First-principles data

At the PBE level, ordered Cd<sub>0.5</sub>Hg<sub>0.5</sub>Se [R3m, #160] shows a c<sub>44</sub> of 12.37 GPa, a ν<sub>VRH</sub> of 0.352, a v<sub>L</sub> (polycrystal) of 3.121 km s⁻¹, a transverse elastic wave velocity in the polycrystal of 1.491 km s⁻¹ and a Debye temperature (elastic) of 160.1 K. At the r2SCAN level, TlAlPAs [P3m1] (on the lattice of InAlPAs) shows a mean nearest-neighbour (NN) spacing of 2.462 Å and an average distance from the Tl site to its 4 nearest neighbors of 2.575 Å. According to r2SCAN, HfZrSn<sub>2</sub>Se<sub>8</sub> [C2, #5] ((010)-plane biaxial strain: -1%) (remark: doubtful) has a harmonic mean of the directional hole effective masses of 0.688 m_0. According to r2SCAN, CaSn3Se2S2 [P4/mmm] (+1% biaxial strain in the (001) plane) has a strain energy of 2.258 meV atom⁻¹ and an average of the two in-plane principal stresses (tension taken as positive) of 1.364 GPa. According to PET-OMat-S (machine-learned potential), ordered CdSe<sub>0.5</sub>Te<sub>0.5</sub> [R3m, #160] ((0001)-plane biaxial strain: +3%) (remark: without LO-TO splitting) has a highest-frequency Γ mode without LO–TO splitting of 161 cm-1. At the r2SCAN level, SrPbSc<sub>4</sub>O<sub>8</sub> [Amm2, #38] (remark: doubtful: it includes the strain energy of another functional's geometry) shows an E<sub>f</sub> of -3.31 eV/atom. At the PBEsol level, HfPb<sub>5</sub>C<sub>3</sub>Ge<sub>3</sub> [P3m1, #156] shows a density of states within about 0.4 eV of the Fermi energy of 0.475 states/eV per atom. According to PBEsol, In<sub>3</sub>Al<sub>3</sub>N<sub>5</sub>P [P3m1, #156] ((0001)-plane biaxial strain: +2.4%) has a density of states within about 0.4 eV of the Fermi energy of 0.106 states/eV per atom and an average of the two in-plane principal stresses (tension taken as positive) of 2.966 GPa. When BN (cubic, F-43m) at ambient pressure is measured, the band gap is 6.4 eV. At the GW (G0W0@PBE) level, c-BN (external pressure of 3 GPa) shows a calculated band gap of 6.06 eV. At the LDA level, Al<sub>2</sub>PbSnO<sub>6</sub> [P4/mmm, #123] (remark: doubtful: it includes the strain energy of another functional's geometry) shows an E<sub>f</sub> of -0.84 eV/atom. At the rigid-ion Morse (force field) level, Sn<sub>2</sub>SiGeO<sub>8</sub> [Immm, #71] ((001)-plane biaxial strain: +3%) shows an atomic volume of 10.9 A^3/atom. At the PBEsol level, K<sub>3</sub>ClBr<sub>2</sub> [P-6m2, #187] shows an E<sub>f</sub> of -1.86 eV/atom. At the LDA level, Au<sub>2</sub>PdSn [Fm-3m, #225] shows a calculated band gap of 0.00 eV. At the PBE level, a two-dimensional (2D) nanosheet of ordered TiSe<sub>1.5</sub>S<sub>1.5</sub> (at the lattice parameters of Hf<sub>2</sub>Se<sub>3</sub>S<sub>3</sub>) (remark: doubtful) shows a conduction band minimum below the vacuum level of 5.05 eV. According to PBE+U, Ni$_8$CoGdSi$_2$ [I4$_1$/amd] has a net magnetization of 0.51 μB per atom. According to MACE-MPA-0 (machine-learned potential), Sr<sub>2</sub>AgO<sub>6</sub>I [Fm-3m, #225] has an atomic volume of 14.8 A^3/atom.